DFT results

1. monoclinic Ca2SnGeS4 (P2/m), using the Ca2SnGeSe4 cell parameters: r2SCAN meta-GGA computed band gap 1.56 eV
2. tetragonal Ag4NiAu (P4/mmm), using the Rh4NiAu cell parameters: HISS computed band gap 0.00 eV
3. trigonal RbHgAlF6 (P312), using the RbHgGaF6 cell parameters: DFT (PBEsol) computed band gap 3.19 eV
4. tetragonal TiIr2In (I4/mmm), using the HfIr2In cell parameters: HISS computed band gap 0.00 eV
5. monoclinic Li2CdSiSe2STe (Cm), +0.8% (001) biaxial strain: DFT (PBEsol) computed band gap 1.54 eV
6. monoclinic AgZnSO4F (C2/c), using the NaZnSO4F cell parameters: r2SCAN meta-GGA computed band gap 3.23 eV
7. monoclinic GeSi3 (C2/m): DFT-LDA computed band gap 0.47 eV
8. rhombohedral Sb3Ga2N4As (R3m), using the In3Ga2N4As cell parameters: SOGGA11 computed band gap 0.00 eV
9. triclinic MgCdSn2P2As2 (P1): MGGAC computed band gap 1.69 eV
10. orthorhombic MgCdZn4Se2Te4 (C222): HSE06 hybrid DFT computed band gap 2.03 eV
11. rhombohedral Al4PAs3 (R3m), +2% (0001) biaxial strain: MS-PBEl computed band gap 1.74 eV
12. trigonal K3Ta2BiO9 (P-3m1): DSH+SOC computed band gap 4.07 eV
13. rhombohedral MoB3 (molybdenum triboride) (R-3m), +2.4% (0001) biaxial strain: r2SCAN meta-GGA computed band gap 0.00 eV
14. MoO2I2 (C2/c): HSE06 hybrid DFT (remark: doubtful) computed band gap 0.24 eV
15. Cd2ZnSeTe2 (Cm): DFT (PBEsol) computed band gap 0.62 eV
16. Ag3HfF7 (Cm): HSE06 hybrid DFT computed band gap 3.94 eV
17. tetragonal K2MnCl4Br2 (I4/mmm): DFT-LDA computed band gap 0.69 eV
18. rhombohedral Ca3Al2Te6 (R3): HSE12s computed band gap 1.37 eV
19. ScAgCd2 (Fm-3m), on the lattice of ScAgZn2: HSE03 computed band gap 0.00 eV
20. rhombohedral Sb2InGaS6 (R3): r2SCAN meta-GGA computed band gap 1.11 eV
21. trigonal V2Fe (P-3m1), at 5 GPa: HISS computed band gap 0.00 eV
22. rhombohedral Sr2CuO2Cl (R-3m), using the Sr2CuO2Br cell parameters: DD-PBE0 computed band gap 4.98 eV
23. HfSe2 (R-3m), at 1 GPa: HSE06+D3 (remark: doubtful: two programs disagree under rev-vdW-DF2) computed band gap 0.91 eV; vs experiment: HfSe2 (P-3m1) at ambient pressure: band gap = 1.1 eV
24. hexagonal Ta2NbB6 (P6/mmm): LDA (VWN) computed band gap 0.00 eV